DFT results

Formula  Space group  Case  Functional  Remark  Result
M-YTaO4  C2/c  Al substituting for Ta, 1 in 4  r2SCAN+rVV10  -  total spin magnetic moment of the cell 2 Bohr magnetons; max. atomic spin moment ms 0.623 Bohr magnetons
Al4B2N2As3P  P1  -  HSE06 hybrid DFT  -  enthalpy of formation -0.5 eV atom⁻¹
RuPt  R-3m, No. 166  -  r2SCAN meta-GGA  -  enthalpy of formation 0.1 eV atom⁻¹
TiPdNiSn  F-43m  (110) surface, 4.4 Å film  DFT-LDA  doubtful: it includes the strain energy of another functional's geometry  specific surface energy 1.5 J m⁻²
Ba2SrS3 (10-10) surface  P-3m1, No. 164  d_slab = 7.6 Å  HSE06 hybrid DFT  -  theoretical E_gap 3.1 eV
BaZnO2 (010) surface  Pna2_1, No. 33  d_slab = 11.0 Å  PBEsol+D3(BJ)  -  theoretical E_gap 2.3 eV
chalcopyrite AgAlS2  -  neutral Ag vacancy (V_Ag), 40-atom simulation cell, with respect to the elemental phases  r2SCAN+D4  -  defect formation energy 1.4 eV
La3GaSi (100) surface  P2_1/m, No. 11  d_slab = 13.7 Å  HSE06 hybrid DFT  -  theoretical E_gap 0.0 eV
BaPt2GeBi (100) surface  P2_1/m, No. 11  d_slab = 9.5 Å  r2SCAN meta-GGA  -  theoretical E_gap 0.0 eV
Bi2Sb4SeTe8  C2/m  -  DFT-LDA  doubtful: it includes the strain energy of another functional's geometry  enthalpy of formation -0.2 eV atom⁻¹
Y3ScAg2 (110) surface  P4/mmm, No. 123  d_slab = 10.1 Å  DFT (PBEsol)  -  E_vac − EF 3.2 eV
Rh2ZnIn2  P4/mbm  (100) surface, 9.8 Å film  HSE06 hybrid DFT  doubtful: it includes the strain energy of another functional's geometry  specific surface energy 1.8 J m⁻²
MnZnCr3AlSe8  R3m, No. 160  -  HSE12  doubtful: it includes the strain energy of another functional's geometry  energy of mixing ΔE_mix (reference states: Mn2Cr3AlSe8 and Zn2Cr3AlSe8, both in space group R-3m) 1.764 meV per atom
CaAg2ZnF8 (010) surface  C2/m, No. 12  d_slab = 6.9 Å  r2SCAN meta-GGA  -  E_vac − E_VBM 7.9 eV
Y2SiSe (11-20) surface  R-3m, No. 166  d_slab = 12.1 Å  HSE06 hybrid DFT  -  E_vac − EF 3.8 eV
ordered Sr4Te0.5Se2.5  C2/m, No. 12  -  r2SCAN meta-GGA  -  mean nearest-neighbour (NN) distance of tellurium for a coordination number of 6 3.247 Å; mean nearest-neighbour (NN) distance of selenium for a coordination number of 6 3.150 Å
TlSe-type In0.5Ga0.5Te  I4/mcm, No. 140  -  HISS  -  theoretical direct gap Eg,dir 0.313 eV
RbSn2Br5  I4/mcm, No. 140  -  MS2  doubtful: it includes the strain energy of another functional's geometry  enthalpy of formation -1.1 eV atom⁻¹
MnGaSi  I4/mmm  (001) surface, 9.2 Å film  HSE06 hybrid DFT  doubtful: it includes the strain energy of another functional's geometry  specific surface energy 0.9 J m⁻²
La2VIr4Si3  P-4m2  neutral Ir vacancy (site 2 of 3), 30-atom cell  HISS  -  density of states within about 0.4 eV of the Fermi energy 0.385 states/eV per atom; spin polarization around the Fermi energy -6.04 %; total spin magnetic moment of the cell 5.342 Bohr magnetons; max. atomic spin moment ms 1.782 Bohr magnetons
Zr3Mn2Au  P4/mmm  (110) surface, 4.5 Å film  HSE06 hybrid DFT  -  E_vac − EF 3.4 eV
Al2Se5  C2/m, No. 12  freestanding sheet, 1-layer-thick film  HSE06+D3  -  cleavage energy 0.2 J m⁻²
4Hb-TaS2  P63/mmc  Te substituting for S (site 1 of 2), 1 in 24  r2SCAN+D3(BJ)-ATM  -  density of states within about 0.4 eV of the Fermi energy 0.510 states/eV per atom
Pt4Pd5Ge4  I4/m  (101) surface, 3.7 Å film  HSE06 hybrid DFT  -  E_vac − EF 4.7 eV
Be2Zn3SSe4 (010) surface  Cm, No. 8  d_slab = 7.6 Å  PET-MAD-S 1.6+D3(BJ) (machine-learned potential)  -  specific surface energy 0.6 J m⁻²
Fe5Pt3Pd2  P4/mmm  -  r2SCAN meta-GGA  without LO-TO splitting  maximum zone-center phonon frequency (no LO-TO splitting) 257 cm⁻¹
AcZn2VN4  I-42m  -  DFT (PBEsol)  -  theoretical largest spacing between adjacent energy levels near the Fermi level 1.083 eV; theoretical gap between the highest occupied and lowest unoccupied levels 1.083 eV
Al2Ge2O7 (010) surface  P2_1/c, No. 14  d_slab = 9.6 Å  HSE06 hybrid DFT  -  E_vac − E_VBM 9.0 eV
HfTiMo2N4  C2/m, No. 12  -  r2SCAN meta-GGA  -  mean atomic volume 10 Å^3/atom
Co2NiGa3  P4/mmm  (110) surface, 5.9 Å film  r2SCAN meta-GGA  -  E_vac − EF 4.9 eV
AuSnSb (001) surface  P2_13, No. 198  d_slab = 10.0 Å  WC  -  E_vac − EF 4.4 eV
ScIn4GaN6  P3  -  r2SCAN+SOC  -  theoretical largest spacing between adjacent energy levels near the Fermi level 1.204 eV; theoretical gap between the highest occupied and lowest unoccupied levels 1.204 eV